{"formula": "amorphous TiO2", "case": "one He atom", "xc": "r2SCAN on r2SCAN+rVV10 geometries", "remark": "not checked against measurements; a learned potential made the glass; in some cells what the saddle joins is unconfirmed, or the barrier is only a lower bound for its path", "median permeation barrier over 5 cells (highest point on the lowest-barrier path through the glass, relative to the free gas) [eV]": 1.33, "5-cell median of the bottleneck energy on the easiest diffusion path through the glass, relative to the most stable site [eV]": 1.13}
{"formula": "(101) surface of α-cristobalite SiO2 with 4.9 single Si-OH groups per nm²", "case": "reaction O-[C3H9Si]* + Ru(EtCp)2 → O-Ru(EtCp)* + [C3H9Si]EtCp (Ru(EtCp)2 = bis(ethylcyclopentadienyl)ruthenium) at a full inhibitor layer of (dimethylamino)trimethylsilane (bound by SiMe3(NMe2) + H* → SiC3H9* + C2H7N; 2.5 per nm²), less one molecule per cell,, slab cell with a surface area of 1.63 nm²", "xc": "rev-vdW-DF2//r2SCAN+rVV10", "remark": "not checked against measurements; the separated products may be too high", "reaction energy including product desorption, relative to the separated reactants [eV]": 3.32}
{"formula": "c-C5H5(a) + O(a) → c-[CCHCHCHCH](a) + OH(a) on Mo(321)", "xc": "r2SCAN+rVV10//rev-vdW-DF2", "remark": "the same calculation in rev-vdW-DF2 missed its lab check", "activation barrier with respect to the separately adsorbed reactants [eV]": 1.25}
{"formula": "a free-standing (100) film of 6 cation layers cut from monoclinic (P21/c) ZrO2", "case": "with 1 HCl taken up on each face per 28 Å² cell", "xc": "HSE06 on r2SCAN+rVV10 geometries", "remark": "not checked against measurements; sensitive to the arrangement of H", "unsigned vacuum potential jump ΔV_vac between opposite faces [eV]": 0.00, "ionization energy shift with respect to the bare film (referenced to the bulk band edge, average of both faces) [eV]": 0.95}
{"formula": "InGaZnO4 with an amorphous structure", "case": "O atom (neighbours Ga at 1.85 Å (which has 4 O), Ga at 1.95 Å (5 O), Ga at 2.14 Å (6 O), In at 2.17 Å (6 O)), melt-quench model no. 5, without defects, 1 eV smearing, energy calibration from the experimental ZnO peak position", "xc": "r2SCAN with a full core hole", "remark": "not checked against measurements; a learned potential made the glass", "peak absorption cross section at the oxygen K edge (1st peak out of 3) [Mb]": 1.22, "O K-edge XAS peak cross-section (peak 2 of 3) [Mb]": 0.99, "O K-edge XANES peak cross-section (peak 3 of 3) [Mb]": 0.76}
{"formula": "Re_W–V_Se complex in free-standing monolayer 2H-WSe2", "xc": "r2SCAN+rVV10", "remark": "not checked against measurements", "complex binding energy for neutral pair from neutral constituents (isolated defects minus complex) [eV]": 0.75}
{"formula": "ZrO2:Ce (Pca2₁, Ce on 6.25% of cation sites)", "case": "zero pressure, one Zr30Ce2O64 SQS", "xc": "r2SCAN+rVV10", "average AIM (Bader) charge of Ce [e]": 2.41, "average AIM (Bader) charge of Zr [e]": 2.69, "average AIM (Bader) charge of O [e]": -1.34}
{"formula": "amorphous In-Ga-Zn oxide (In:Ga:Zn = 3:1:2)", "case": "O atom (neighbours Ga at 1.83 Å (which has 4 O), Zn at 1.98 Å (4 O), In at 2.16 Å (5 O), In at 2.57 Å (5 O); 3.87 Å from the defect) at an O vacancy (charge +2; the missing O was bonded to 3 In and 1 Zn; nearest metals Zn at 1.9 Å, In at 2.3 Å, In at 2.4 Å, In at 2.6 Å and In at 3.4 Å)", "xc": "r²SCAN", "remark": "not checked against measurements; a learned potential made the glass; includes a lasting rearrangement of the glass; without the cell's charged background, about 0.2 eV higher per unit of positive charge; with the core hole its sign may differ", "O 1s binding energy shift in the initial-state approximation, relative to the O mean in the pristine film [eV]": 0.35, "initial-state contribution to the O 1s binding energy shift, referenced to the same atom with no defect present [eV]": 0.59}
{"formula": "the aqueous oxidation of the Ge-S bond of GeH2(OH)-SGeH3 (a cluster model of GeS2) by Br2", "case": "3 further explicit waters, etchant at 1 mol/L, multistep oxidation", "xc": "ωB97M-V/SMD//B3LYP-D4", "remark": "this method missed its lab check; in ωB97M-V/SMD it lies below a neighboring minimum, so is no barrier from that side", "ΔG‡ for H transfer via TS3 measured from the separated reactants at 25 °C [kJ/mol]": -24.4}
{"formula": "substitutional Co at the Al site of the Σ5 (310)[001] symmetric tilt grain boundary in CsCl-type RuAl", "case": "area per solute atom of 0.84 nm²", "xc": "r²SCAN", "remark": "not checked against measurements", "ΔE_seg for the lowest-energy segregation site, bulk RuAl substitutional reference (negative = attractive) [eV]": -0.24}
{"formula": "m-HfO2 (-101) slab in vacuum (P21/c, 8 cation layers)", "case": "H2O adsorbed on both faces, 2 per 35 Å² on each", "xc": "r2SCAN+rVV10", "remark": "not checked against measurements; sensitive to the arrangement of H; the k-mesh can miss a band edge", "ionisation energy (mean of both faces) [eV]": 6.57, "electron affinity χ (two-surface average) [eV]": 1.91, "calculated bandgap energy (counting any surface states) [eV]": 4.65}
{"formula": "TiSi2 growth on the Si-terminated (111) surface of C54-phase TiSi2 by thermal ALD (TiCl4 first, SiH3N(CH3)2 second)", "case": "doses: 10 Pa for 2 s then 100 Pa for 10 s, with 5 s purges", "xc": "a mean-field microkinetic model on optB88-vdW//rev-vdW-DF2 (worse than guessing on published processes)", "remark": "this model missed its lab check; some by-products' volatility is assumed; saturation is unsure, as dense layers rebuild the surface; no growth of TiSi2, with solid C favoured; that may be false, as this functional puts deposition too far uphill", "net growth per cycle of silicon at a deposition temperature of 300 °C [atoms/nm²]": 0.0056, "net growth per cycle of titanium at a deposition temperature of 300 °C [atoms/nm²]": 0.00, "net growth per cycle of silicon at a deposition temperature of 400 °C [atoms/nm²]": 0.086, "net growth per cycle of titanium at a deposition temperature of 400 °C [atoms/nm²]": 0.043}
{"formula": "an O vacancy near the interface of SiO2 on Si(001) (model 2)", "case": "0.2 Å into the amorphous SiO2 from interface 1, at a site bonded to 2 Si", "xc": "HSE", "remark": "one site in one model; one charge is only metastable; not converged with the cell's size; this method missed its lab check; includes rebonding", "mass-weighted atomic displacement on charge capture or emission, ΔQ (+2/0) [amu^½ Å]": 15.0}
{"formula": "amorphous In-Ga-O with In:Ga = 2:1", "case": "H atom (of a hydroxyl; nearest O at 1.013 and 1.58 Å; its O has In at 2.17 Å (which has 6 O), In at 2.19 Å (6 O), In at 2.24 Å (6 O)) at interstitial H (charge +1; as a hydroxyl; nearest metals In at 2.4 Å, In at 2.6 Å, In at 2.7 Å, In at 2.7 Å and Ga at 2.9 Å)", "xc": "HSE06 on r2SCAN geometries", "remark": "such values missed their lab check, which had only other elements; a learned potential made the glass", "NQCC C_Q for ²H [MHz]": 0.166, "EFG tensor asymmetry": 0.09}
{"formula": "amorphous SiOCN with 11 at.% H (Si40O40N18C10H14 model)", "case": "one Ne atom, closest guest–host pair Ne···O at 2.31 Å, in one cell's bottleneck, bounded by a ring of 7 Si, 2 N and 5 O and centred 1.73 Å from the nearest atom of the glass without the guest", "xc": "rev-vdW-DF2 on r2SCAN+rVV10 geometries", "remark": "not checked against measurements; the glass is a bond-switching model", "gas permeation barrier, taken as the maximum insertion energy along the easiest path through the glass with respect to the free gas [eV]": 1.19, "diffusion energy barrier ΔE_diff (top of the easiest pathway through the glass, with the lowest-energy site as zero) [eV]": 1.29}
{"formula": "gas-phase ion-pair formation e⁻ + BMe2(OEt) → BMe2⁺ + OEt⁻ + e⁻", "xc": "CCSD(T)//ωB97X-D3(BJ)", "remark": "not checked against measurements", "thermochemical threshold at 0 K [eV]": 10.31}
{"formula": "amorphous In-Zn-O with In:Zn = 2:1", "case": "O atom (neighbours In at 2.19 Å (which has 6 O), Zn at 2.21 Å (4 O), In at 2.24 Å (5 O), In at 2.27 Å (6 O), In at 2.41 Å (4 O); 2.98 Å from the defect) at an O vacancy (charge +1; the missing O was bonded to 3 In and 1 Zn; nearest metals In at 1.8 Å, In at 2.2 Å, Zn at 2.2 Å, In at 2.8 Å and In at 3.6 Å)", "xc": "r²SCAN", "remark": "not checked against measurements; a learned potential made the glass; it may ionize in a larger cell; this form is never the stable one in HSE06", "Fermi contact coupling A_iso of ¹⁷O [MHz]": -69.0, "¹⁷O hyperfine coupling Axx (smallest-magnitude principal value) [MHz]": -58.0, "¹⁷O hyperfine tensor eigenvalue of second-largest magnitude [MHz]": -59.0, "¹⁷O hyperfine coupling Azz (largest-magnitude principal value) [MHz]": -91.0}
{"formula": "amorphous Al2O3 with 7.2 F/nm²", "case": "reaction Al(NH3)2* + 3 F* → Al vacancy + AlF3(NH3)2(g) at a top Al atom (originally bonded to 2 O and 2 F), A = 1.11 nm² per surface cell", "xc": "ωB97M-V//r2SCAN+rVV10", "remark": "not checked against measurements; a state may be metastable; one patch of a glass that a learned potential made; the surface is metastable, as it has a lower form", "energy change on desorption of the etch product [eV]": 2.92}
{"formula": "Hf2Ni3Si4", "sg": "Cmce", "case": "r²SCAN geometry, a < c < b setting", "xc": "r2SCAN + SOC", "vF (Fermi-surface average) [×10⁵ m/s]": 4.13}
{"formula": "CH3N(CH2)CH3 adsorbate on Cu(111)", "xc": "RPBE//rev-vdW-DF2", "remark": "the same calculation in rev-vdW-DF2 missed its lab check", "formation energy relative to CH4(g), NH3(g) and H2(g) [eV]": 4.13}
{"formula": "thermal Rh ALD (Rh(C2H4)2(acac) + O3) on Rh(211)", "case": "doses: 10 Pa for 2 s then 100 Pa for 10 s, with 5 s purges, acac: acetylacetonate", "xc": "a mean-field microkinetic model on rev-vdW-DF2 (worse than guessing on published processes)", "remark": "this model missed its lab check; every site acts as a step edge in the model; the model has no sink for the precursor's carbon, so any that stays limits growth; saturation is unsure, as dense layers rebuild the surface; rests on which adsorbates are assumed to crowd each other; the precursor may go on decomposing, so the real window may end far lower; the film may be impure; near this end, the cycles swing, perhaps falsely, and their mean is taken", "minimum temperature of the ALD window, scanned from 50 to 400 °C [°C]": 75}
{"formula": "amorphous In-Zn-O with In:Zn = 1:3", "case": "In atom (bonded to 4 O and 1 H; to 5 O without the defect; 1.94 Å from the defect) at an O vacancy holding one H (charge -1; as H on metal; the missing O was bonded to 1 In and 3 Zn; nearest metals Zn at 1.9 Å, Zn at 2.0 Å, Zn at 2.1 Å, In at 2.1 Å and Zn at 3.0 Å)", "xc": "HSE06 on r2SCAN geometries", "remark": "such values missed their lab check, which had only other elements; a learned potential made the glass; it may ionize in a larger cell; metals trap two of the electrons, and in HSE06 such forms are almost never as stable as charge +1", "¹¹⁵In quadrupolar coupling constant C_Q [MHz]": -136}
{"formula": "zinc at the coincidence-lattice interface of copper (111) with the nitrogen-terminated (111) face of TiN", "case": "solute occupying the most compressed Cu site, one per 0.66 nm², surface cells matched 4:3, rotated by 30°, TiN strained -2.4% and -2.4%", "xc": "r²SCAN", "remark": "not checked against measurements; an idealized interface, with no sites tried inside the TiN", "solute segregation energy, referenced to a substitutional site in bulk Cu (negative values favour segregation) [eV]": 0.07}
{"formula": "gas-phase reaction MoO2Br2 + Si(OH)2(OSiH3)2 → MoO2(OSi(OH)(OSiH3)2)Br + HBr", "case": "second reactant: a molecular model of a geminal silanol; surface modeled: silica", "xc": "r2SCAN-D4//ωB97X-D3(BJ)", "remark": "not checked against measurements; another of the model's groups binds in the highest saddle, which may lie too low", "ΔH‡(298 K) relative to separated reactants on the singlet surface [kJ/mol]": 23.6}
{"formula": "W (110), bare", "case": "reaction Hf(NMe2)4 → Hf(NMe2)3* + NMe2* (Hf(NMe2)4 = tetrakis(dimethylamido)hafnium) at a full inhibitor layer of butyl(dimethylamino)dimethylsilane (bound by SiMe2(nBu)(NMe2) → SiC8H20N* + ½ H2; 2.0 per nm²), less one molecule per cell,, slab cell with a surface area of 1.48 nm²", "xc": "rev-vdW-DF2//r2SCAN+rVV10", "remark": "not checked against measurements; from a constrained structure, not a true saddle; the top may be a constrained point on the way into the layer", "apparent activation energy relative to the separated reactants [eV]": -0.16, "increase in TS energy caused by the inhibitor, relative to the uninhibited surface, each at its best site [eV]": 2.84}
{"formula": "NH3 on Pt(111) with one fcc-hollow O per four surface Pt atoms in a (2×2) arrangement", "case": "molecular adsorption, coverage 0.94 nm⁻²", "xc": "rev-vdW-DF2", "closest bonding distance of adsorbate N to surface Pt [Å]": 2.14}
{"formula": "*HCN → *CN + *H on the Hf/N-terminated HfN(100) facet", "xc": "harmonic transition-state theory on r2SCAN+rVV10//rev-vdW-DF2", "remark": "the same calculation in rev-vdW-DF2 missed its lab check on barriers; the program warned about an electronic state", "log10 of the rate constant of the forward reaction in s⁻¹ at 200 °C": 5.6, "log10 of the rate constant of the forward reaction in s⁻¹ at 300 °C": 7.0, "log10 of the rate constant of the forward reaction in s⁻¹ at 400 °C": 7.9, "log₁₀(k_−1/s⁻¹), reverse step, per site with θ = 1 for each reacting adsorbate, T = 300 °C": 0.7}
{"formula": "gas-phase abstraction Cu(iPr-amd) + Cl → Cu(CH3CH(CH3)NC(CH3)NC(CH3)CH3) + HCl", "case": "iPr-amd: N,N'-diisopropylacetamidinate", "xc": "PBE0-D3(BJ)//ωB97X-D3(BJ)", "remark": "the same calculation in ωB97M-V missed its lab check on transition metals' reaction enthalpies", "ΔHr(T = 298 K) [kJ/mol]": -106.4}
{"formula": "OH/NH-terminated β-Si3N4(0001) (6.0/6.0 per nm²) after swapping 6.0 OH per nm² for Cl", "case": "A = 1.50 nm² per surface cell", "xc": "rev-vdW-DF2//r2SCAN+rVV10", "remark": "the starting surface has a lower form", "change in vacuum level on surface modification, aligned to the potential in the slab interior [eV]": -0.15}
{"formula": "WC-type tantalum nitride", "case": "point defect Si_Ta", "xc": "GGA-PBEsol", "remark": "a doubtful electronic state; not checked against measurements", "lowest principal elastic dipole moment (positive sign: defect expands the lattice) [eV]": -6.4, "intermediate eigenvalue of the elastic dipole tensor (positive for lattice expansion) [eV]": -6.4, "elastic dipole tensor, max. principal value (> 0 for expansion) [eV]": 3.7}
{"formula": "reaction H2* → 2 H* on Si-terminated tetragonal MoSi2(112) precovered with 3.2 CH per nm²", "case": "lateral cell area: 1.24 nm²", "xc": "RPBE//rev-vdW-DF2", "remark": "the surface itself rearranges; it binds differently on the clean surface", "transition-state energy relative to that on the clean surface, both referenced to the gas phase [eV]": -0.12}
{"formula": "4H-SiC with SiO2 films on its polar faces (model 4)", "case": "Si atom (bonded to 4 O at 1.62 to 1.65 Å; 1.8 Å into the amorphous SiO2 from the interface at the Si face (0001) of 4H-SiC) in a stack", "xc": "PBEsol ΔSCF on HSE06 geometries", "remark": "atoms' shifts narrowly missed their lab check; one small model of the interface; the frozen core made Si's shifts 12% too large in test molecules; includes this model's interface dipole", "ΔBE(Si 2p) vs. the 4H-SiC interior mean [eV]": 2.25, "initial-state shift of the silicon 2p binding energy from its mean value inside the 4H-SiC [eV]": 1.02, "ΔBE(Si 2p) from final-state screening (vs. 4H-SiC interior average) [eV]": 1.23}